Crystal & System & Method & Remark & Result \\
\hline
bare 4H-SiC(11-20) & surface Si atom (bonded to 3 C, and to Cl of the adsorbate; 0.2 Å below the adsorbate-free surface's top heavy atom; one of 2 alike) beside reacted BCl3 (split into BCl2 (on C and Si) and Cl (on Si)), coverage 0.93 per nm² & HSE06 ΔSCF on r²SCAN+rVV10 geometries & its lab check passed, but had no case like this; other products may be lower & Si 2p3/2 binding energy (referenced to the vacuum level of the adsorbate-free surface, calibrated to one measured line) 105.93 eV; Si 2p3/2 CLS relative to the substrate component 0.36 eV \\
Al2O3 (amorphous, 7.2 surface OH per nm²) & Si atom (bonded to 4 O) of intact adsorbed Si(OEt)4, coverage 0.45 per nm² & HSE06 ΔSCF on r²SCAN+rVV10 geometries & its lab check passed, but had no case like this; one small patch, and a learned potential made the glass; the surface is metastable, as it has a lower form & Si 2p3/2 binding energy (referenced to the vacuum level of the adsorbate-free surface, calibrated to one measured line) 108.36 eV \\
bare In0.5Ga0.5As(110) & Si atom (bonded to 2 N and 2 C) of intact adsorbed SiMe2(NMe2)2, coverage 0.69 per nm² & PBEsol ΔSCF on r²SCAN+rVV10 geometries & its lab check passed, but had no case like this; the alloy is an ordered stand-in & Si 2p3/2 binding energy (referenced to the vacuum level of the adsorbate-free surface, calibrated to one measured line) 106.12 eV \\
β-Si3N4(0001) with 6.0 F and 6.0 NH per nm² & surface Si atom (bonded to 3 N, and to C of the adsorbate; 1.2 Å below the adsorbate-free surface's top heavy atom) beside reacted HfCp2Me2 (split into C11H13FHf (with F from the slab, with no bond to the surface) and CH3 (on Si)), coverage 0.67 per nm² & HSE06 ΔSCF on r²SCAN+rVV10 geometries & its lab check passed, but had no case like this; other products may be lower & Si 2p3/2 binding energy (referenced to the vacuum level of the adsorbate-free surface, calibrated to one measured line) 106.52 eV; Si 2p3/2 CLS relative to the substrate component -0.34 eV \\
bare, distorted (100) surface of cubic TaN & Si atom (bonded to 4 O, and to N of the surface) of intact adsorbed Si(OEt)4, coverage 0.65 per nm² & r²SCAN ΔSCF on r²SCAN+rVV10 geometries & its lab check passed, but had no case like this; the thin slab distorts; the surface is metastable, as it has a lower form; the slab is probably too thin, so it may be 0.4 eV off; the hole is probably overscreened in this small cell & Si 2p3/2 core-level binding energy (CLBE, Fermi-level reference, aligned to one measured peak) 103.20 eV \\
α-cristobalite SiO2(101) with 4.9 Cl per nm² & surface Si atom (bonded to 3 O, and to C of the adsorbate; 2.3 Å below the adsorbate-free surface's top heavy atom) beside reacted AlMe2Cl (split into CH3AlCl2 (with Cl from the slab, on Cl) and CH3 (on Si)), coverage 0.61 per nm² & r²SCAN ΔSCF on r²SCAN+rVV10 geometries & its lab check passed, but had no case like this; other products may be lower & Si 2p3/2 binding energy (referenced to the vacuum level of the adsorbate-free surface, calibrated to one measured line) 108.20 eV; Si 2p3/2 CLS relative to the substrate component -0.84 eV; initial-state term of ΔEB(Si 2p3/2) relative to the substrate line -0.77 eV; final-state component of the Si 2p3/2 CLS (referenced to the substrate line) -0.07 eV \\
AlN(10-10), with one OH on each top Al and one H on each top N & Si atom (in Cl5Si2; bonded to 3 Cl and Si) of the adsorbed product of the step O-H* + Si2Cl6 → O-Si(SiCl3)Cl2* + HCl (SiCl3 = trichlorosilyl), coverage 1.08 per nm² & HSE06 ΔSCF on r²SCAN+rVV10 geometries & its lab check passed, but had no case like this; the surface is metastable, as it has a lower form; the product may have lower forms & Si 2p3/2 binding energy (referenced to the vacuum level of the adsorbate-free surface, calibrated to one measured line) 107.91 eV \\
Si(100)-(2×1) with every dimer capped by one OH and one H, the OH groups aligned on one side of the row & Si atom (in Cl2Si; bonded to 2 Cl, and to O and Si of the surface) of reacted SiCl2 (turned into Cl2HOSi (with OH from the slab, on Si)), coverage 0.85 per nm² & r²SCAN ΔSCF on r²SCAN+rVV10 geometries & its lab check passed, but had no case like this; the surface is metastable, as it has a lower form; other products may be lower & Si 2p3/2 binding energy (referenced to the vacuum level of the adsorbate-free surface, calibrated to one measured line) 106.51 eV; Si 2p3/2 CLS relative to the substrate component 2.94 eV; initial-state term of ΔEB(Si 2p3/2) relative to the substrate line 1.78 eV; final-state component of the Si 2p3/2 CLS (referenced to the substrate line) 1.16 eV \\